{"formula": "AlGaOs", "sg": "Fdd2, #43", "case": "(113) slab", "xc": "r²SCAN", "remark": "may be polar", "specific surface energy [J m⁻²]": 2.0}
{"formula": "Y7Rh2Te2", "sg": "Imm2", "case": "neutral Y vacancy", "xc": "r²SCAN", "total magnetic moment change ΔM upon vacancy formation [Bohr magnetons]": 3.61}
{"formula": "CuMg", "sg": "P63/mmc, #194", "case": "face: (0 0 1)", "xc": "r²SCAN", "area fraction of {0001} facets in the Wulff shape [%]": 2}
{"formula": "Cu2O", "sg": "C2/m, #12", "case": "(100) slab", "xc": "r2SCAN+U+rVV10", "specific surface energy [J m⁻²]": 0.8}